| compound | symmetry | theory | result |
|---|---|---|---|
| cubic Zr<sub>4</sub>CuS<sub>8</sub> | F-43m | r2SCAN | elastic modulus c<sub>11</sub> 98.7 GPa; elastic modulus c<sub>12</sub> 49.2 GPa; elastic modulus c<sub>44</sub> 38.0 GPa |
| rhombohedral MnTeO<sub>2</sub> | R-3m | r2SCAN+U | density of electronic states at ε<sub>F</sub> 0.28 per eV per atom |
| rhombohedral Zn<sub>2</sub>Cu<sub>5</sub>Ce<sub>2</sub> | R-3m | r2SCAN | mean Bader charge on cerium atoms 1.25 e; mean Bader charge on copper atoms -0.40 e; mean Bader charge on zinc atoms -0.26 e |
| monoclinic Ga<sub>4</sub>Ni<sub>2</sub>Zr<sub>3</sub> | C2/m | r2SCAN | net magnetization 0.00 μB/atom |
| orthorhombic LaCaNa<sub>2</sub>F<sub>8</sub> | Pmmm | r2SCAN | density of electronic states at ε<sub>F</sub> 0.33 per eV per atom |
| monoclinic Bi<sub>3</sub>Pt<sub>2</sub>Sb | P2<sub>1</sub> | r2SCAN+rVV10 | electric field gradient (EFG) V<sub>zz</sub> at antimony nuclei 5.30 ×10²¹ V/m²; quadrupole asymmetry parameter for antimony 0.33; magnitude of C<sub>Q</sub>(Sb) 69.6 MHz; highest NQR transition frequency for Sb 20.5 MHz |
| orthorhombic Au<sub>10</sub>MgSr | Pmmm | r2SCAN | real part of the dielectric function at 633 nm -8.4; imaginary part of the dielectric function at 633 nm 12 |
| monoclinic SnCr<sub>2</sub>Cs<sub>3</sub>Cl<sub>9</sub> | C2 | r2SCAN+U+rVV10 | minimum chromium–chlorine bond distance d<sub>min</sub> 2.38 Å; minimum tin–chlorine bond distance d<sub>min</sub> 2.61 Å; minimum cesium–chlorine bond distance d<sub>min</sub> 3.60 Å |
| orthorhombic Th<sub>2</sub>K<sub>2</sub>S<sub>5</sub> | Cmce | r2SCAN+rVV10 shifted to the HSE06 gap | n(0) 2.38; clamped-ion dielectric permittivity ε(∞) 5.67; real part of the complex refractive index at 589 nm 2.54; static electronic birefringence 0.229; Δn(589 nm) 0.322; direct absorption edge (α = 1 μm⁻¹) 3.02 eV |
| monoclinic AcY<sub>2</sub>Rb<sub>3</sub>Te<sub>6</sub> | C2/m | r2SCAN+rVV10 | volume per atom 38.9 Å³ per atom |
| rhombohedral LaTlNa<sub>2</sub>Br<sub>6</sub> | R3 | r2SCAN+rVV10 | electric field gradient (EFG) V<sub>zz</sub> at thallium nuclei 5.75 ×10²¹ V/m²; quadrupole asymmetry parameter for thallium 0.00; electric field gradient (EFG) V<sub>zz</sub> at lanthanum nuclei 1.02 ×10²¹ V/m²; quadrupole asymmetry parameter for lanthanum 0.00; magnitude of C<sub>Q</sub>(La) 5.08 MHz; highest NQR transition frequency for La 1.09 MHz |
| ScNiAl4 | Cmcm | r2SCAN | volume per atom 16.0 Å³ per atom |